Compound	Space group	Case	Functional	Remark	Electron effective mass m* [mₑ]	experimental value
Hf2Sr2O5Te	I422	at 4 GPa	r2SCAN	-	0.79	-
GeSi7	Pm	-	PBE	-	0.28	-
B4Al2P5As	Pmm2	-	r2SCAN	doubtful: the gap is so narrow that the bands may be inverted	0.34	-
8H-zinc sulphide	P63mc	-0.8% biaxial strain in the (0001) plane	PBE	-	0.17	unstrained ZnS (hexagonal (C6v)): electron mass = 0.28 m_e (single crystal)